Calculated properties

When Al3AsSe3 (No. 8) is calculated with HSE06+D3, the formation energy per atom is -0.83 eV/atom. We ran hybrid DFT (HSE06) on LiIrSe2 (P3m1) and found that its calculated Eg (direct) is 2.10 eV. We ran HSE (33% exact exchange) defect energies in mass action on GaP, doped with 10^15.6 cm⁻³ Be, grown at 750 °C with anion share 0 and found that its log₁₀ of the free-hole density nh in cm⁻³ is 15.60. We ran DFT (r2SCAN) on PtBaLi (No. 129) and found that its theoretical density is 7.62 g/cc, its atomization energy per atom is 3.73 eV/atom and its total DOS at the Fermi energy is 0.485 per eV per atom. When Pd(111) (ε = −0.3%, T = 180 °C) is calculated with RPBE harmonic vibrations, the ν(M–CO) of atop CO is 446 cm⁻¹. When the (0001) facet of β-HfNI is calculated with r2SCAN+D4, the ionisation energy is 5.31 eV. When LuNaO2 (No. 12) is calculated with DFT (r2SCAN), the theoretical density is 7.47 g/cc, the formation energy ΔEcp relative to the most competing phases is -140 meV atom⁻¹ and the atomization energy per atom is 5.83 eV/atom. When TlPd2Ca5 (No. 140) is calculated with DFT (r2SCAN), the theoretical density is 4.57 g/cc, the formation energy ΔEcp relative to the most competing phases is -31 meV atom⁻¹, the atomization energy per atom is 3.17 eV/atom and the total DOS at the Fermi energy is 0.27 per eV per atom. We ran HSE06, with the vacuum from r2SCAN+rVV10 on the (001) facet of InOCl (No. 59) (against: CdTe) and found that its E_vac − E_VBM (HSE06) is 8.75 eV and its HSE06 electron affinity is 4.80 eV. When CuNdO2 (No. 194) is calculated with a learned potential, on slabs that it relaxed and DFT didn't, the mean surface energy γ of the equilibrium morphology (slabs relaxed by ML force field, not by DFT) is 0.97 J/m^2, the surface area share of the dominant form in the equilibrium morphology (slabs relaxed by ML potential, not DFT) is 47 %, the equilibrium crystal shape (ECS) flatness (slabs relaxed by ML potential, not DFT) is 1, the Wulff shape elongation (MLIP-relaxed slabs, no DFT relaxation) is 1.65 and the sphericity Ψ of the Wulff construction from slabs optimized with a machine-learned interatomic potential and not with DFT is 0.90. When a crystal of germanium grown at 425 °C with gallium impurities at a density of 10^15.2 cm⁻³ is calculated with VASP (PBEsol with hybrid band edges), the log₁₀ of the free-hole density nh in cm⁻³ is 15.20, the acceptor ionization energy EA is 0.00817 eV, the log₁₀ solid solubility (cm⁻³) is 20.16 and the thermodynamic supersaturation is -1.15 eV. When RbGeBr3 (No. 33) is calculated with r2SCAN+rVV10, the theoretical density is 3.90 g/cc, the formation energy ΔEcp relative to the most competing phases is -5 meV atom⁻¹ and the atomization energy per atom is 3.05 eV/atom. We ran r2SCAN+rVV10 on TlPt3 (No. 221) and found that its net magnetic moment μ is 0.00 μ_B/atom. We ran DFT (r2SCAN) on Al8ZnAs9 (No. 156) and found that its theoretical density is 3.86 g/cc, its formation energy ΔEcp relative to the most competing phases is 33 meV atom⁻¹, its atomization energy per atom is 3.66 eV/atom and its total DOS at the Fermi energy is 0.16 per eV per atom. We ran DFT-LDA on Ca5Pd2Bi (I4/mcm) and found that its formation energy per atom is -0.72 eV/atom. We ran HSE (25% exact exchange in Si, 33% in Ge) defect energies with mass action on silicon–germanium containing 28% germanium and 10^19.91 gallium atoms/cm³, annealed at 300 °C following growth at 760 °C in a hydrogen ambient of 10^−1 bar and found that its log₁₀ of the free-hole density nh in cm⁻³ is 19.91, its log₁₀ solid solubility (cm⁻³) is 19.67 and its thermodynamic supersaturation is 0.104 eV.